{"compound": "Na2HfF6", "space_group": "P-62m", "method": "r2SCAN+D3(BJ)-ATM", "remark": "doubtful", "hole mass (harmonic mean over directions) [m_e]": 5.284}
{"compound": "LiYSTe", "space_group": "P3m1", "method": "mBEEF", "hole mass (harmonic mean over directions) [m_e]": 0.439}
{"compound": "CsK3Au2BiSb", "space_group": "Pm", "method": "MGGAC", "remark": "doubtful", "hole mass (harmonic mean over directions) [m_e]": 2.692}
{"compound": "K4H2SeSI2", "space_group": "Pm", "method": "PBEsol", "hole mass (harmonic mean over directions) [m_e]": 1.394, "shear modulus (Hill average) [GPa]": 5.62, "Young's modulus (Hill average) [GPa]": 14.72, "highest zone-centre vibration of the computed cell [cm⁻¹]": 2546, "energy of mixing from K2HSI and K2HSeI in the P21/m structure [meV/atom]": 1.388, "Poisson's ratio (Hill average)": 0.310}
{"compound": "CaMg3O2S2", "space_group": "C2", "method": "PBEsol", "hole mass (harmonic mean over directions) [m_e]": 2.275}
{"compound": "P2Te3", "space_group": "C2/m", "method": "LDA", "remark": "doubtful: the gap is so narrow that the bands may be inverted", "hole mass (harmonic mean over directions) [m_e]": 0.091}
{"compound": "PbLa2SnO6", "space_group": "R3", "method": "PBEsol", "hole mass (harmonic mean over directions) [m_e]": 2.110, "shear modulus (Hill average) [GPa]": 34.48, "Young's modulus (Hill average) [GPa]": 92.44, "elastic constant C11 [GPa]": 197.8, "elastic constant C12 [GPa]": 120.6}
{"compound": "Ag2ZrCl6", "space_group": "R-3", "method": "r2SCAN+D3(BJ)", "remark": "doubtful", "hole mass (harmonic mean over directions) [m_e]": 2.228}
{"compound": "YIn2GaO6", "space_group": "P-6m2", "method": "r2SCAN", "remark": "doubtful", "hole mass (harmonic mean over directions) [m_e]": 1.905}
{"compound": "BaScAgSe3", "space_group": "Cmcm", "method": "PBEsol", "hole mass (harmonic mean over directions) [m_e]": 0.364, "shear modulus (Hill average) [GPa]": 28.46, "Young's modulus (Hill average) [GPa]": 72.43, "Poisson's ratio (Hill average)": 0.273, "longitudinal speed of sound in a polycrystal [km/s]": 3.902}
{"compound": "NaCu3TiS4", "space_group": "P-43m", "method": "r2SCAN", "hole mass (harmonic mean over directions) [m_e]": 0.821}
{"compound": "MgBeZn4Se2Te4", "space_group": "Cm", "method": "r2SCAN+D3(BJ)+SOC", "hole mass (harmonic mean over directions) [m_e]": 0.289, "energy of mixing from BeZn2SeTe2 and MgZn2SeTe2 in the Imm2 structure [meV/atom]": 3.160}
{"compound": "Li2MgBrCl3", "space_group": "Amm2", "method": "r2SCAN", "remark": "doubtful", "hole mass (harmonic mean over directions) [m_e]": 0.957}
{"compound": "Sr3PBr3", "space_group": "Pm-3m", "method": "TASK", "hole mass (harmonic mean over directions) [m_e]": 0.553}
{"compound": "Sr3AsBr3", "space_group": "Pm-3m", "method": "r2SCAN", "hole mass (harmonic mean over directions) [m_e]": 0.413}
{"compound": "ScTeBr", "space_group": "C2/m", "method": "r2SCAN", "hole mass (harmonic mean over directions) [m_e]": 0.579}
{"compound": "Pb6SnTe7", "space_group": "R-3m", "method": "LDA", "remark": "doubtful", "hole mass (harmonic mean over directions) [m_e]": 0.094}
{"compound": "Ra2ZnF6", "space_group": "P-3m1", "method": "PBEsol", "remark": "doubtful", "hole mass (harmonic mean over directions) [m_e]": 3.311}
{"compound": "NaAgO2", "space_group": "C2/c", "method": "LDA", "hole mass (harmonic mean over directions) [m_e]": 2.582, "shear modulus (Hill average) [GPa]": 18.71, "Young's modulus (Hill average) [GPa]": 49.61, "Poisson's ratio (Hill average)": 0.326, "longitudinal speed of sound in a polycrystal [km/s]": 3.861}
{"compound": "RbGaC2O6", "space_group": "R-3", "method": "r2SCAN", "remark": "doubtful", "hole mass (harmonic mean over directions) [m_e]": 4.405}
{"compound": "YAlP2", "space_group": "P3m1", "method": "rSCAN", "hole mass (harmonic mean over directions) [m_e]": 1.245}
{"compound": "P2Te2SeS", "space_group": "P-1", "method": "r2SCAN", "hole mass (harmonic mean over directions) [m_e]": 0.941, "shear modulus (Hill average) [GPa]": 7.28, "Young's modulus (Hill average) [GPa]": 17.66, "Poisson's ratio (Hill average)": 0.213, "longitudinal speed of sound in a polycrystal [km/s]": 2.216}
{"compound": "Rb2CaF4", "space_group": "I4/mmm", "method": "r2SCAN+D3(BJ)", "remark": "doubtful", "hole mass (harmonic mean over directions) [m_e]": 5.241}
{"compound": "TiSn2S3Se3", "space_group": "P3m1", "method": "rVV10", "remark": "doubtful: the gap is so narrow that the bands may be inverted", "hole mass (harmonic mean over directions) [m_e]": 0.201}
{"compound": "K2ZrWO6", "space_group": "Fm-3m", "method": "HSE06", "remark": "doubtful", "hole mass (harmonic mean over directions) [m_e]": 1.493}
{"compound": "TlTeO3F", "space_group": "P2_1/m", "method": "PBEsol", "hole mass (harmonic mean over directions) [m_e]": 1.128, "highest zone-centre vibration of the computed cell [cm⁻¹]": 749.0}
{"compound": "La2Al2O2Se3S", "space_group": "Pmc21", "method": "r2SCAN+D3(BJ)", "hole mass (harmonic mean over directions) [m_e]": 0.525}
{"compound": "ordered Cd0.2Hg0.4Zn0.4S", "space_group": "Imm2", "method": "PBEsol", "hole mass (harmonic mean over directions) [m_e]": 0.198, "shear modulus (Hill average) [GPa]": 21.74, "Young's modulus (Hill average) [GPa]": 58.87, "Poisson's ratio (Hill average)": 0.354, "longitudinal speed of sound in a polycrystal [km/s]": 4.033}
{"compound": "wurtzite-stannite ZnAg2SiS4", "method": "MGGAC", "hole mass (harmonic mean over directions) [m_e]": 1.139}
{"compound": "Zn2Hf2S5O", "space_group": "P1", "method": "r2SCAN", "hole mass (harmonic mean over directions) [m_e]": 0.762, "highest zone-centre vibration of the computed cell [cm⁻¹]": 676.6, "energy of mixing from ZnHfO3 and ZnHfS3 in the R3c structure [meV/atom]": 5.769}
{"compound": "CaSiF6", "space_group": "Fm-3m", "method": "vdW-DF-cx", "remark": "doubtful", "hole mass (harmonic mean over directions) [m_e]": 4.780}
{"compound": "RbKInF5", "space_group": "Pmmm", "method": "r2SCAN", "remark": "doubtful", "hole mass (harmonic mean over directions) [m_e]": 3.949}